DFT results

KTaSe3 (P63mc)
functional: G0W0@r²SCAN
lifetime of electrons at 2 eV by G0W0: 3.7 fs
inelastic mean free path of electrons at 2 eV by G0W0: 0.9 nm
inelastic mean free path of electrons at 5 eV by G0W0: 1.2 nm
lifetime of holes at 2 eV by G0W0: 2.7 fs
inelastic mean free path of holes at 2 eV by G0W0: 0.8 nm

AlTaO4 (Pbcn)
functional: r2SCAN
net moment: 0.0 μB/atom

Ge1 O6 Ti2 (#162)
functional: B3LYP
theoretical band gap: 3.1 eV

LiHgCl3 (Pnma)
functional: r²SCAN+rVV10
density: 4.46 g/cm³
energy above competing phases: 67 meV/atom
cohesive energy: 2.55 eV/atom

S2 Se1 Zn3 (#9), temperature: 300, grain: 20, mass of: S, mass: 79.0
functional: Boltzmann equation in r²SCAN, with S's mass set to 79
share of the heat-carrying phonons' scattering that is by four-phonon collisions at 300 K by the Boltzmann equation in r2SCAN, with one element's mass changed: 15.2 %
free path beyond which half of the heat is carried at 300 K by the Boltzmann equation in r2SCAN, with one element's mass changed: 115.6 nm
lattice thermal conductivity along a at 300 K by the Boltzmann equation in r2SCAN, with one element's mass changed: 19.69 W/(m K)
lattice thermal conductivity along b at 300 K by the Boltzmann equation in r2SCAN, with one element's mass changed: 17.94 W/(m K)
lattice thermal conductivity along c at 300 K by the Boltzmann equation in r2SCAN, with one element's mass changed: 19.47 W/(m K)
mean lattice thermal conductivity in grains of 20 nm at 300 K by the Boltzmann equation in r2SCAN, with one element's mass changed: 4.54 W/(m K)

Sc2 Zr1 (#12)
functional: r2SCAN
bulk modulus: 68 GPa

Cu1 Si4 Ti2 (#63)
functional: r2SCAN
energy of formation: -0.5 eV/atom

Al6 Gd2 Pt1 Si4 (#166), (101̄4) face
functional: r2SCAN
work function: 4.2 eV

Cs1 N2 P1 (#64), temperature: 600, bands: hse06, carriers: holes, doping: 19
functional: derived from AMSET without the carriers' screening of phonons (r²SCAN's bands fitted to HSE06's, with spin-orbit coupling), and from the phonons' Boltzmann equation (r²SCAN)
peak figure of merit with holes at 600 K for the lattice scaled from 300 K: 0.082

Mg1 Mn1 O8 P2 Sr1 (#2), (1̄ 1 1) face
functional: r²SCAN+U
surface energy: 0.6 J/m2

Ba1 Ge2 Pd1 (#59)
functional: r2SCAN
mean ε2 of the transitions between bands from 800 to 2500 nm: 11.8
mean absorption of a small sphere in water from 700 to 1350 nm: 7.4 μm² per μm³
mean absorption of a small sphere in water from 400 to 700 nm: 15.4 μm² per μm³

distrontium cerate (#55)
functional: HSE06, with a core hole and no reference
mean O 1s binding energy with a core hole in HSE06: 525.86 eV